[r2SCAN-L] ZrAgGa (P-6m2): density of states within about 0.2 eV of the Fermi level = 0.656 states/eV per atom, mean Fermi velocity = 3.781 10⁵ m/s
[vdW-DF-cx] Cu2Te2S (C2/m, no. 12), biaxial ε∥ = -1.5%, (001) plane: density of states within about 0.2 eV of the Fermi level = 0.517 states/eV per atom, energy relative to the unstrained cell = 0.748 meV/atom, mean in-plane stress, positive in tension = -0.273 GPa
[SCAN] Mg3HgTe4 (Cmmm, no. 65): density of states within about 0.2 eV of the Fermi level = 0.257 states/eV per atom
[HSE06] NiAu2CuSn2 (Immm, no. 71), ε = +2.25% along [001], all other strain components zero: density of states within about 0.2 eV of the Fermi level = 0.319 states/eV per atom, energy relative to the unstrained cell = 4.951 meV/atom, uniaxial stress, positive in tension = 3.932 GPa
[LDA (VWN)] Ti2SiGe (P2/m, no. 10): density of states within about 0.2 eV of the Fermi level = 0.616 states/eV per atom
[HSE06+D3(BJ)] ZrSnS2Te2 (P3m1, no. 156), uniaxial [11-20] strain of +0.75%: density of states within about 0.2 eV of the Fermi level = 0.086 states/eV per atom, energy relative to the unstrained cell = 0.299 meV/atom, uniaxial stress, positive in tension = 0.538 GPa
[r2SCAN+rVV10] RhCu3Al4 (P4/mmm): density of states within about 0.2 eV of the Fermi level = 0.308 states/eV per atom
[LDA] CaPdNiP2 (I-4m2, no. 119), uniaxial [001] strain of +2.4%: density of states within about 0.2 eV of the Fermi level = 0.464 states/eV per atom
[MS-PBEl] W2VSi2 (P4/mbm, no. 127): density of states within about 0.2 eV of the Fermi level = 0.755 states/eV per atom
[LDA (VWN)] SrNiSi2 (R-3m, no. 166): density of states within about 0.2 eV of the Fermi level = 0.323 states/eV per atom, mean Fermi velocity = 6.236 10⁵ m/s
[AM05] CoFePt2 (I-4m2, no. 119) (remark: not the ground state): density of states within about 0.2 eV of the Fermi level = 1.448 states/eV per atom, mean Fermi velocity = 2.106 10⁵ m/s, spin polarisation near the Fermi level = 14.33 %, largest spin moment on one atom = 2.853 μB
[optB88-vdW] YPtAg (Cmcm, no. 63): density of states within about 0.2 eV of the Fermi level = 0.422 states/eV per atom
[v2-sregTM] NiSbO2 (C222_1, no. 20), uniaxial [100] strain of +3%: density of states within about 0.2 eV of the Fermi level = 0.123 states/eV per atom, spin polarisation near the Fermi level = -62.16 %, largest spin moment on one atom = 0.986 μB
[MGGAC] MnNiPdSe6 (P312, no. 149) (remark: not the ground state): density of states within about 0.2 eV of the Fermi level = 0.264 states/eV per atom, spin polarisation near the Fermi level = 52.13 %, largest spin moment on one atom = 3.396 μB
[r²SCAN] BaIr2As2 (I4/mmm, no. 139): density of states within about 0.2 eV of the Fermi level = 0.518 states/eV per atom, Drude plasma energy (mean over directions) = 4.154 eV, Drude plasma energy (in the basal plane) = 4.092 eV, Drude plasma energy (along c) = 4.274 eV, resistivity times mean free path, ρλ (mean over directions) = 15.66 10⁻¹⁶ Ω m², resistivity times mean free path, ρλ (in the basal plane) = 16.26 10⁻¹⁶ Ω m²
[HSE12s] BaSrF2 (R-3m, no. 166), biaxial ε∥ = -1.5%, (0001) plane: density of states within about 0.2 eV of the Fermi level = 0.211 states/eV per atom, mean Fermi velocity = 2.742 10⁵ m/s, energy relative to the unstrained cell = 2.953 meV/atom, mean in-plane stress, positive in tension = -1.126 GPa
[r²SCAN] CaLi2Zn2 (I4/mmm, no. 139): density of states within about 0.2 eV of the Fermi level = 0.449 states/eV per atom
[r²SCAN] Sc2Ru2Al (Immm), +1.6% biaxial strain in the (001) plane: density of states within about 0.2 eV of the Fermi level = 0.588 states/eV per atom, energy relative to the unstrained cell = 7.256 meV/atom, mean in-plane stress, positive in tension = 4.107 GPa
[r2SCAN-L] CaAuAl4Ge2 (R-3m): density of states within about 0.2 eV of the Fermi level = 0.167 states/eV per atom
[revTPSS] PbGe3 (Cmcm, no. 63): density of states within about 0.2 eV of the Fermi level = 0.101 states/eV per atom
[LDA] NbIrCo (P6_3/mmc, no. 194), ε = +3.6% along [11-20], all other strain components zero: density of states within about 0.2 eV of the Fermi level = 0.795 states/eV per atom, energy relative to the unstrained cell = 26.04 meV/atom, uniaxial stress, positive in tension = 16.89 GPa
[r²SCAN] TiSe2 (titanium(IV) selenide) (R-3m, no. 166): density of states within about 0.2 eV of the Fermi level = 0.227 states/eV per atom, mean Fermi velocity = 3.504 10⁵ m/s
[vdW-DF-cx] ZrSeTe (C2/m), +1.6% uniaxial strain along [100], other dimensions held: density of states within about 0.2 eV of the Fermi level = 0.141 states/eV per atom
[AM05] BaYZn2Ge2 (P-3m1, no. 164), in the BaCaZn2Ge2 lattice: density of states within about 0.2 eV of the Fermi level = 0.665 states/eV per atom